DFT results

Calculations on fcc elemental lead with hybrid DFT (HSE06) yield a theoretical band gap of 0.00 eV. When Pb (Fm-3m) is measured, the band gap is 0 eV (a metal, no gap).